{"formula": "SiH3N(CH3)2* → SiH2N(CH3)2* + H* over Ni/Si-terminated NiSi(111) carrying 1.9 dmap/nm²", "case": "1.54 nm² cell, dmap: 1-dimethylamino-2-propoxide", "xc": "RPBE//rev-vdW-DF2", "remark": "an adsorbed state may be short-lived; the layer has a lower arrangement that the search missed", "activation barrier relative to the adsorbed reactant [eV]": 0.33}
{"formula": "Si_2Ge≡Ge• dangling bond with added Cl, near the SiO2/relaxed Si0.5Ge0.5(001) interface", "case": "0.5 Å into the Si0.5Ge0.5 from interface 2", "xc": "DFT (r2SCAN)", "remark": "one site in one model; the site was built around H, so may be tight; a lower structure may be missing; not checked against measurements", "E_bind of Cl (isolated-atom reference, positive = stable against loss of the atom), same charge 0 with and without the atom [eV]": 3.42, "binding energy of Cl in the p-type limit (EF at the Si0.5Ge0.5 VBM, free-atom reference, positive if bound) [eV]": 3.34, "binding energy with respect to free atomic chlorine for a mid-gap Fermi level in Si0.5Ge0.5 (positive means favourable) [eV]": 3.04, "binding energy relative to an isolated Cl atom with the Fermi level at the conduction band minimum of Si0.5Ge0.5 (positive = bound) [eV]": 2.74}
{"formula": "α-GaN", "case": "Ga–Ca complex (Ga_i–Ca_Ga), charge +2", "xc": "DFT (r2SCAN)", "Bader charge on a single Ga atom at 3.2 Å from the defect centre [e]": 1.61, "Bader charge on a single N atom at 3.3 Å from the defect centre [e]": -1.62, "avg. Bader charge (2 Ga sites, 3.3 Å from defect center) [e]": 1.56, "avg. Bader charge (2 N sites, 3.4 Å from defect center) [e]": -1.62, "Bader charge on a single Ga atom at 3.7 Å from the defect centre [e]": 1.60}
{"formula": "amorphous In-Ga oxide (In:Ga = 1:2)", "case": "O atom (bonded to 2 In and 1 Ga; to 2 In and 2 Ga without the defect; 3.98 Å from the defect) at interstitial H (charge -1; as a hydroxyl; nearest metals Ga at 2.4 Å, Ga at 2.5 Å, Ga at 2.6 Å, Ga at 2.6 Å and In at 2.8 Å)", "xc": "DFT (r2SCAN)", "remark": "such values missed their lab check; a learned potential made the glass; metals trap two of the electrons, and in HSE06 such forms are almost never as stable as charge +1; includes a lasting rearrangement of the glass; the sign means little, as η is near 1", "¹⁷O NMR quadrupolar coupling parameter C_Q [MHz]": -3.71, "quadrupolar asymmetry": 0.99}
{"formula": "3C-GaP", "case": "Zr on the Ga site (Zr_Ga), charge -1, spin 1, about Td symmetry, nucleus: P with 4 Ga at 2.35 to 2.36 Å, 5.98 Å from the atom with the most spin, mean of 12 alike", "xc": "hybrid DFT (HSE06)", "remark": "the isotropic part lacks core polarization", "isotropic hfcc a(³¹P) [MHz]": 7.66, "b(³¹P) (A∥ = a + 2b) [MHz]": 0.70}
{"formula": "hydroxylated α-Al2O3(1-102), with 4.1 terminal OH and 4.1 bridging OH per nm², after adsorbing 4.9 HCl per nm²", "case": "removal of one surface atom as H2O(g), 1.22 nm² cell", "xc": "RPBE//r2SCAN+rVV10", "remark": "not checked against measurements; an upper bound; the starting surface has a lower form", "energy cost of removal at the easiest site found, with any ligands abstracted from the surface [eV]": 0.61}
{"formula": "monoclinic HfO2", "case": "F–S complex (F_i–S_O), in its lowest form at each charge", "xc": "DD-r2SCAN", "remark": "not checked against measurements", "lowest eigenvalue of the elastic dipole tensor in charge state +1, with the Fermi level at the VBM (positive for lattice expansion) [eV]": 9.8, "intermediate principal value of the elastic dipole tensor (positive = expansive) for charge state +1, Fermi level at the VBM [eV]": 20.8, "largest principal elastic dipole component, q = +1, Fermi level referenced to and set at the VBM (positive sign for lattice dilation) [eV]": 26.1}
{"formula": "non-crystalline Si3N4 with 4.3 F and 4.3 NH terminations per nm²", "case": "C atom (bonded to 3 H and C) of intact adsorbed EtOH, coverage 0.86 per nm²", "xc": "HSE06 ΔSCF on r2SCAN+rVV10 geometries", "remark": "its lab check passed, but had no case like this; one small patch, and a learned potential made the glass; the surface is metastable, as it has a lower form", "C 1s BE (vs. E_vac of the adsorbate-free surface, one-point calibration to experiment) [eV]": 290.79}
{"formula": "fluorinated β-Ga2O3(010), with 2.9 terminal F and 8.7 bridging F per nm²", "case": "Si atom (in C3H9Si; bonded to 3 C, and to F of the surface) of reacted SiMe3Cl (split into C3H9Si (on F) and Cl (on Ga)), coverage 0.73 per nm²", "xc": "r2SCAN ΔSCF on r2SCAN+rVV10 geometries", "remark": "its lab check passed, but had no case like this; the surface is metastable, as it has a lower form; other products may be lower", "Si 2p3/2 BE (vs. E_vac of the adsorbate-free surface, one-point calibration to experiment) [eV]": 107.50}
{"formula": "P42/nmc tetragonal HfO2 containing 9.38% yttrium and 9.38% vanadium on the metal sites", "case": "stress-free, one quasi-random Hf26Y3V3O64 cell", "xc": "DFT-PBEsol", "remark": "the same calculation in r2SCAN+rVV10 missed its lab check", "ΔE vs. Pca2_1 [meV per formula unit]": -16.0}
{"formula": "Ta substituting for Al at the Σ3 (112)[1-10] symmetric tilt grain boundary in CsCl-type IrAl", "case": "one solute atom per 0.88 nm²", "xc": "RPBE", "remark": "not checked against measurements", "ΔE_seg for the lowest-energy segregation site, bulk IrAl substitutional reference (negative = attractive) [eV]": -0.86}
{"formula": "clean Cu(110)", "case": "Si atom (in C3H9Si; bonded to 3 C, and to 2 Cu of the surface) of the adsorbed product of the step SiMe3(NMe2) → SiMe3* + NMe2*, coverage 0.93 per nm²", "xc": "r2SCAN on r2SCAN+rVV10 geometries", "remark": "the product may have lower forms", "ground-state Bader charge of Si [e]": 2.10, "q_Bader(Si) with the core hole (hole charge included) [e]": 1.19, "increase in the adsorbate's Bader electron population with the core hole (an overestimate of the charge transfer)": 0.89}
{"formula": "hydroxylated hexagonal La2O3(0001), with 10.0 OH per nm²", "case": "etch step *La + *OH + HCl(g) → *La-Cl + H2O(g) (HCl turning OH into H2O), 1.20 nm² cell", "xc": "HSE06-D3(BJ)//r2SCAN+rVV10", "remark": "not checked against measurements; the surface has many forms, and lower ones may exist; the surface is metastable, as it has a lower form", "overall reaction energy (isolated reactants to isolated products) [eV]": -1.45, "final-state energy relative to the separated reactants (products still adsorbed) [eV]": -1.74}
{"formula": "diamond-cubic Ge", "sg": "Fd-3m", "case": "Mn on Ge's site, at the measured lattice, charge -1, spin 2, about Cs symmetry, nucleus: Mn with 4 Ge at 2.46 to 2.50 Å, part of the defect and with the most spin", "xc": "DD-PBE0 on HSE06 geometries", "remark": "transition-metal guests' couplings missed their lab check; the orbital term is left out, and may be large", "isotropic ⁵⁵Mn HFC a_iso [MHz]": -37.7, "axial hyperfine constant b(⁵⁵Mn) (A∥ = A_iso + 2b) [MHz]": -8.11}
{"formula": "CH2CC on the mixed aluminum/ruthenium-terminated RuAl (110) surface", "xc": "rev-vdW-DF2", "remark": "this method missed its lab check", "formation energy relative to CH4(g) and H2(g) [eV]": 3.47}
{"formula": "monoclinic ZrO2", "case": "Hf–F complex (Hf_Zr–F_O), charge 0, spin 1/2, on the O site with 3 Zr at a mean 2.09 Å, about C1 symmetry, nucleus: O with 4 Zr at 2.14 to 2.28 Å, 2.21 Å from the atom with the most spin", "xc": "r2SCAN on HSE06 geometries", "remark": "in a test radical the isotropic part was over 25% off the all-electron value", "isotropic ¹⁷O HFCC [MHz]": -2.67, "anisotropic ¹⁷O hyperfine coupling constant b (A∥ = a + 2b) [MHz]": -5.54}
{"formula": "RuCp2 adsorbed on Pt(111), with a quarter layer of O in fcc hollows (2×2)", "case": "coverage 0.94 per nm², intact", "xc": "rev-vdW-DF2", "remark": "partly dissociated, with a bond stretched by over 18%; a bond of the surface opens", "shortest C-Pt bond length between adsorbate and surface [angstrom]": 2.09}
{"formula": "transfer of one hydrogen atom from CH3OH* to the surface, leaving CH3O*, on Ru(10-15) initially covered with 1.8 EtCp groups/nm²", "case": "1.69 nm² cell", "xc": "RPBE//rev-vdW-DF2", "remark": "any barrier to entering the layer is left out", "energy of the activated complex relative to the reactant in the gas phase [eV]": 0.46}
{"formula": "α-quartz SiO2(10-10) with 7.6 vicinal silanols per nm², after replacing 2.3 OH per nm² by Cl", "case": "reaction OH(surface) + 1/2 Cl2(g) → Cl(surface) + 1/2 O2(g) + 1/2 H2(g), 1.31 nm² cell", "xc": "HSE06//r2SCAN+rVV10", "remark": "not checked against measurements", "integral reaction energy at this coverage, averaged from zero coverage [eV]": 2.17}
{"formula": "interstitial H in amorphous In-Zn oxide (In:Zn = 1:5)", "case": "mean over 16 sites with 3 Zn around the hydroxyl's O, Fermi level at the conduction band minimum, against ½H2", "xc": "hybrid DFT (HSE06)", "remark": "a learned potential made the glass; not checked against measurements", "E^f (q = +1) [eV]": -0.89}
{"formula": "V_O with OH added near the Si4O5N2/Si(001) interface", "case": "0.3 Å into the amorphous Si4O5N2 from interface 1", "xc": "HISS", "remark": "one site in one model; a lower structure may be missing; its depth differs with its charge; not checked against measurements", "binding energy of OH at the defect relative to a free OH radical (positive if bound), same charge 0 before and after [eV]": 3.58, "Eb relative to an isolated OH radical (positive if bound), EF at midgap of Si [eV]": 3.58, "energy to remove the bound OH as a free radical, with EF at the CBM of Si [eV]": 3.75}
{"formula": "a-Si2N2O whose surface holds 1.7 NH2, 3.4 OH and 3.4 NH per nm²", "case": "I atom (bonded to Hf) of intact adsorbed HfI4, coverage 0.85 per nm²", "xc": "r2SCAN on r2SCAN+rVV10 geometries", "remark": "one small patch, and a learned potential made the glass; the surface is metastable, as it has a lower form; a bond of the surface opens", "ground-state Bader charge of I [e]": -0.56, "q_Bader(I) with the core hole (hole charge included) [e]": 0.12, "increase in the adsorbate's Bader electron population with the core hole (an overestimate of the charge transfer)": 0.14}
{"formula": "hfac adsorbed on Al-terminated θ-CuAl2(001) precovered with 8.2 F per nm²", "case": "1.83 nm² cell, hfac: hexafluoroacetylacetonate", "xc": "rev-vdW-DF2", "remark": "this method missed its lab check on clean surfaces; the surface itself rearranges; the layer rearranges into a lower form than its reference; an adsorbed state may be short-lived; may include a further rebuilding of the surface", "E_form using H2O, CH4, HF and H2 gases as references [eV]": 6.78, "ΔΔE_ads vs. clean surface (positive = weaker binding) [eV]": 0.54}
{"formula": "tetragonal PbTiO3", "sg": "P4mm", "case": "Er on Pb's site", "xc": "DD-RSH-CAM", "remark": "this method missed its lab check on levels", "free-to-bound emission linewidth at room temperature (hole capture in charge state 0) [eV]": 0.71}